Simulation summary

1. Ag16Cu8PdO4(PO4)7 [P1]: r2SCAN meta-GGA theoretical density 6.22 g/cm^3, E$_{hull}$ (compound itself excluded from the hull) 109 meV atom⁻¹, cohesive energy per atom 4.17 eV atom⁻¹
2. hexagonal Sb$_2$Te: vdW-DF-cx theoretical density 6.61 g/cm^3, E$_{hull}$ (compound itself excluded from the hull) 6 meV atom⁻¹, density of states at the Fermi level 0.06 per eV per atom
3. HoTcAl [Imma]: GGA-PBEsol theoretical density 8.86 g/cm^3, E$_{hull}$ (compound itself excluded from the hull) -5 meV atom⁻¹, density of states at the Fermi level 0.65 per eV per atom
4. In7GaO12 [C2/c]: r2SCAN meta-GGA theoretical density 6.98 g/cm^3, E$_{hull}$ (compound itself excluded from the hull) 19 meV atom⁻¹, cohesive energy per atom 4.55 eV atom⁻¹
5. Bi$_2$TiO$_5$ [Cmc2$_1$]: r2SCAN meta-GGA theoretical density 7.52 g/cm^3, E$_{hull}$ (compound itself excluded from the hull) 75 meV atom⁻¹, cohesive energy per atom 4.94 eV atom⁻¹
6. LiTl3O2 [C2/m]: r2SCAN meta-GGA theoretical density 8.81 g/cm^3, E$_{hull}$ (compound itself excluded from the hull) 16 meV atom⁻¹, cohesive energy per atom 3.22 eV atom⁻¹
7. NiIr$_3$ [I4/mmm]: r2SCAN meta-GGA theoretical density 19.65 g/cm^3, E$_{hull}$ (compound itself excluded from the hull) 18 meV atom⁻¹, cohesive energy per atom 6.50 eV atom⁻¹, density of states at the Fermi level 1.00 per eV per atom
8. BaCrTeO$_6$ [C2]: r2SCAN+U theoretical density 5.16 g/cm^3, E$_{hull}$ (compound itself excluded from the hull) 19 meV atom⁻¹